First-principles data

Within transition-state theory on PBEsol, a single Cu adatom on one layer of pseudomorphic Ir on Cu(111) (remark: not checked against measurements; probably depends on the cell's size; the added element's arrangement is assumed; the prefactor is assumed, and may be tenfold off; only a scale, as the barrier is under 3 kT) is found to have a rate per path of hopping in the easiest direction (400 °C) of 8.9e+11 s⁻¹. Within RPBE ΔSCF on r²SCAN+rVV10 geometries, an O atom (in C4H10AlO; bonded to C and Al, and to W of the surface) of reacted AlMe2(OiPr) (split into C4H10AlO (on W) and CH3 (on W)) on clean W(110) surface (coverage = 0.88/nm2) (remark: not checked against measurements; other products may be lower) is found to have a core-level O 1s binding-energy shift (relative to O bonded to C and Al in gaseous AlMe2(OiPr), after adding the adsorbate-free surface's work function) of -0.42 eV. The reaction Hf(NMe2)4 → HfC8H24N4(H2)* (in which the surface's O-H bond parts, with what it took from the surface in brackets; Hf(NMe2)4 = tetrakis(dimethylamido)hafnium) at a full inhibitor layer of trimethoxy(propyl)silane (bound by Si(nPr)(OMe)3 + H* → SiC5H13O2* + CH4O; 1.6 per nm²), less one molecule per cell, on non-crystalline Ta2O5 with 4.7 surface OH groups per square nanometer (in-plane cell area 1.27 nm²) was studied in HSE06-D3(BJ)//r²SCAN+rVV10 (remark: not checked against measurements; one patch of a glass that a learned potential made; the slab has a lower form), where its reaction energy (from the separated reactants to the adsorbed products) equals -1.78 eV. Within DD-r²SCAN, a vacancy of In in InGaZnO4 [P2/m] (with its cations ordered, on the In site with 6 O neighbours at a mean 2.19 Å, net spin 1 μB at charge -2 and 0 μB at charge -3) (remark: such values missed their lab check) is found to have an emission width at 0 K (hole capture at charge -3) of 0.48 eV. Within r²SCAN+rVV10, the reaction SiH3CH3(g) → SiH2CH3* + H* (dissociative adsorption) at two bonded surface atoms (bare Ge and bare Ge) on H-terminated Ge(110) except at the reaction site (in-plane supercell area 1.36 nm²) is found to have a length of the new Si-Ge bond in the product of 2.39 Å and a length of the new H-Ge bond in the product of 1.54 Å. gaseous GaBr2I (name: dibromoiodogallium) was studied in B2GP-PLYP-D3(BJ)//ωB97X-D3(BJ) (remark: not checked against measurements; probably a little low, as the bonds to iodine come out too short), where its vertical electron affinity equals 0.75 eV and its anion vertical detachment energy equals 3.04 eV. Within rev-vdW-DF2, subsurface interstitial H under the Pt(111) surface (the most weakly bound atom of an adsorbed layer of 14.8 H atoms/nm² (7 per cell), with the others left on the surface, most stable site 2.15 to 4.3 Å deep) is found to have a largest displacement of a host atom (in the cell, from all its H atoms together) of 0.18 Å and a strain energy of the host lattice (in the cell, from all its H atoms together) of 0.42 eV. the aqueous conversion of [La(H2PO4)(H2O)8]²⁺ (tricapped trigonal prismatic, singlet, ligand bound by 1 phosphoryl O, protonated at phosphoryl O ×2) to [La(H2PO4)(H2O)7]²⁺ (square antiprismatic, singlet, ligand bound by 1 phosphoryl O, protonated at phosphoryl O ×2) (balanced by liquid water; ligand, in any protonation state: phosphate) was studied in LC-ωPBE-D3(BJ)/SMD//B3LYP-D4 with no outer waters (remark: not checked against measurements), where its standard Gibbs energy change at 25 °C equals -6.6 kJ/mol.